HSE06 on r2SCAN geometries run on non-crystalline In–Ga–Zn oxide with [In]:[Ga]:[Zn] = 1:4:1, Ga atom (with a share of the trapped electrons; neighbours O at 1.85, 1.88 and 2.08 Å; nearest metal In at 2.65 Å; 3.49 Å from the defect) at interstitial H (charge -1; as a hydroxyl; nearest metals Ga at 2.4 Å, In at 2.4 Å, Ga at 2.6 Å, Ga at 2.7 Å and Ga at 3.3 Å) (remark: such values missed their lab check; a learned potential made the glass; metals trap two of the electrons, and in HSE06 such forms are almost never as stable as charge +1; includes a lasting rearrangement of the glass) finished: quadrupole coupling C_Q of ⁷¹Ga = -32.0 MHz, field-gradient asymmetry η = 0.82
r2SCAN+rVV10 run on zinc blende Al0.67Sc0.33N with La on 12.5% of the cation sites, stress-free, one quasi-random Al26Sc16La6N48 cell finished: effective coordination number of Al = 4.0, mean bond length of Al = 1.925 Å, effective coordination number of Sc = 4.0, mean bond length of Sc = 2.090 Å, effective coordination number of La = 4.0, mean bond length of La = 2.352 Å
DD-PBE0 on r2SCAN geometries run on interstitial Al in amorphous HfSiO4, q = +1, midgap Fermi level, mean over the most stable site in each supercell (remark: not checked against measurements; a learned potential made the glass) finished: solution energy (against a free Al atom) = -4.23 eV
r2SCAN-D4//PBE0-D3(BJ) run on gas-phase reaction [GaH2F]2 → 2 GaH2F (remark: not checked against measurements) finished: dissociation enthalpy at 298 K = 167.9 kJ/mol
r2SCAN+rVV10 run on wurtzite GaN co-doped with Zn (6.25% of cation sites) and W (2.08% of cation sites), unstressed, disorder represented by a single Ga44Zn3WN48 quasirandom cell (remark: the same calculation in HSE06 missed its lab check) finished: computed band gap (counting any defect levels) = 1.61 eV
HSE06-D3//r2SCAN+rVV10 run on GaF3 adsorbed on the hydroxylated α-Al2O3 (0001) surface (15.3 bridging OH nm⁻²), intact molecule, surface coverage 0.73 nm^-2 (remark: not checked against measurements) finished: adsorption energy (negative if bound) = -2.62 eV
scalar-relativistic PBE0 run on isolated neutral P–Ar diatomic system, lowest state identified, atoms colliding head-on, vs. initial relative kinetic energy (remark: not checked against measurements) finished: distance of closest approach (at 1000 eV) = 0.4335 Å, distance of closest approach (at 3000 eV) = 0.2696 Å
DD-PBE0 on r2SCAN+rVV10 geometries run on a (001) superlattice of rutile TiO2 and SiO2, 3 and 3 cation planes in turn, stress-free, space group Amm2 (remark: not checked against measurements) finished: computed band gap = 3.39 eV
rev-vdW-DF2 run on dissociation of adsorbed CNH into adsorbed CN and H on W(110) finished: N-H distance in the transition state (breaking bond) = 1.34 Å, magnitude of the transition state's imaginary frequency (rigid slab) = 1236 cm-1, net Bader charge on the adsorbate in the transition state = -1.24 e, zero-point correction to the forward barrier = -0.17 eV
HSE06 ΔSCF run on aluminum-doped HfO2/SiO2 on (001) silicon, mean line of the regular Si atoms inside the amorphous SiO2 on the channel's upper face in a stack (remark: one small model of the interface; includes this model's interface dipole) finished: core-level Si 2p binding energy (from the valence band maximum of Si, calibrated to one measured line) = 102.62 eV
HSE06 run on 4H-SiC in #186, defect pair of substitutional nitrogen on the carbon site and an oxygen interstitial, 4H polytype, charge 0, spin 1/2, on the quasi-cubic site of C, about Cs symmetry, nucleus: Si with 1 O at 1.62 Å, 2 C at 1.85 Å and 1 N at 1.95 Å, with the most spin (remark: this charge is never the stable one; the isotropic part lacks core polarization) finished: isotropic ²⁹Si hyperfine coupling a = -274 MHz, axial ²⁹Si hyperfine coupling b (A∥ = a + 2b) = -30.6 MHz
harmonic transition-state theory on optB88-vdW//rev-vdW-DF2 run on the reaction W(CH3)6* → W(CH3)5* + CH3* on Si-terminated tetragonal WSi2(112) (remark: the same calculation in rev-vdW-DF2 missed its lab check on barriers) finished: log10 of the forward rate constant in s⁻¹ (200 °C) = 11.1, log10 of the forward rate constant in s⁻¹ (300 °C) = 11.4, log10 of the forward rate constant in s⁻¹ (400 °C) = 11.6, log10 of the backward rate constant in s⁻¹ (300 °C, per site at unit coverages) = -2.4, log10 of the reaction probability per collision from the gas (300 °C) = -0.1
r2SCAN run on non-crystalline In–Ga–Zn oxide with [In]:[Ga]:[Zn] = 4:1:1, In atom (bonded to 4 O; to 6 O without the defect; 2.98 Å from the defect) at an O vacancy holding two H (charge 0; as two H on metals; the missing O was bonded to 3 In and 1 Zn; nearest metals In at 2.1 Å, In at 2.1 Å, In at 2.1 Å, In at 3.3 Å and In at 3.8 Å) (remark: such values missed their lab check, which had only other elements; a learned potential made the glass; includes a lasting rearrangement of the glass; the sign means little, as η is near 1) finished: quadrupole coupling C_Q of ¹¹⁵In = -297 MHz, field-gradient asymmetry η = 0.93
B2GP-PLYP-D3(BJ)//ωB97X-D3(BJ) run on electron-capture-induced dissociation of vapor-phase Ni(O2CH) into O2CH and Ni⁻ (remark: not checked against measurements) finished: thermochemical threshold energy at 0 K = 3.23 eV
r2SCAN on PBEsol geometries run on Ta in Im-3m, randomly placed Al atoms on Ta sites, 12.0 per 100 lattice sites finished: density of states at the Fermi level = 0.98 states/(eV atom)
HISS run on cubic InP in #216, substitutional gallium on the phosphorus site, spin-polarized, total moment 2 μB at charge state +2 and 3 μB at charge state +1 (remark: one charge is never the lowest (negative U); the same atoms are lower as another defect; the spin is unsure) finished: mass-weighted displacement ΔQ between the charge states (+2/+1) = 5.97 amu^½ Å, largest displacement of an atom between the charge states (+2/+1) = 0.49 Å
B3LYP-D4/C-PCM run on the intermediate in the aqueous cleavage of the Si-C bond of Si(OSiH3)3-CH3 (a cluster model of a low-k organosilicate) by F⁻, 3 further explicit waters, etchant at 1 mol/L, associative path; at this point: adduct finished: Si-C distance (bond to the leaving group) = 1.873 Å, Si-F distance (new bond) = 1.764 Å, angle between the new bond and the bond to the leaving group = 91 degrees
rev-vdW-DF2//r2SCAN+rVV10 run on otherwise H-covered Si0.25Ge0.75(001)-2×1, reaction Ge2H6(g) → GeH3* + GeH3* (dissociative adsorption) at the two atoms of one dimer (bare Si and bare Si), 2.51 nm² cell (remark: r2SCAN+rVV10 missed its lab check on barriers; a lower path may exist; one random arrangement of the alloy) finished: activation barrier (from the adsorbed state) = 0.63 eV, transition-state energy (relative to the separated reactants) = 0.13 eV, overall barrier (largest rise from any state to a later one) = 0.63 eV
PBE0-D3(BJ)//ωB97X-D3(BJ) run on gaseous RhCl(NH2)⁺, triplet, cation of: amidochlororhodium finished: electronic energy of the quintet relative to the triplet = 0.37 eV
LAK on r2SCAN geometries run on SiGe (space group F-43m) doped with 3.7×10²⁰ cm⁻³ In occupying 1.56% of the Ge sublattice, ordered alloy, neutral dopants in a periodic supercell, undoped r2SCAN lattice parameters, without SOC (remark: not checked against measurements) finished: Fermi level below the valence band edge (undoped host with as many holes in rigid bands) = 0.187 eV, density of states at the Fermi level (undoped host with as many holes in rigid bands) = 3.1e+21 per eV per cm³
PBE0-D3(BJ)//ωB97X-D3(BJ) run on removal of PF3 from gaseous IrH(PF3)3 to leave IrH(PF3)2 (remark: not checked against measurements) finished: bond dissociation energy at 0 K = 2.26 eV
r2SCAN run on non-crystalline In–Ga–Zn oxide with [In]:[Ga]:[Zn] = 3:1:2, 24 Zn atoms, sample 5, generated by quenching, no defect introduced (remark: not checked against measurements; a learned potential made the glass) finished: mean initial-state Zn 1s binding-energy shift (of the 20 bonded to 4 O, relative to the mean of all) = 0.04 eV, mean initial-state Zn 1s binding-energy shift (of the 3 bonded to 5 O, relative to the mean of all) = -0.13 eV
r2SCAN+rVV10 run on AlMe2(OiPr) adsorbed on fluorinated monoclinic HfO2(-111), with 18.3 F per nm², intact molecule, surface coverage 0.76 nm^-2 (remark: not checked against measurements; counts from the monomer, though the vapour can be largely dimers; the surface is metastable, as it has a lower form; a bond of the surface opens) finished: adsorption energy (negative if bound) = -2.20 eV
r2SCAN on r2SCAN+rVV10 geometries run on V-doped 2H-MoS2 (P63/mmc) with 2% of Mo sites substituted (3.7×10²⁰ cm⁻³), bulk layered host at its undoped r2SCAN+rVV10 lattice constants, regularly spaced neutral dopants, without spin-orbit effects (remark: not checked against measurements) finished: energy of the conduction valley at K relative to the band edge (undoped host) = 0.064 eV, change on doping in the energy of the conduction valley at K relative to the band edge = -0.012 eV